GeSbTe3 (space group R3m); vdW-DF2; computed band gap: 0.00 eV
Ag9Pt (space group Pmmm); PET-MAD-S 1.6 (machine-learned potential); bulk elastic modulus: 93 GPa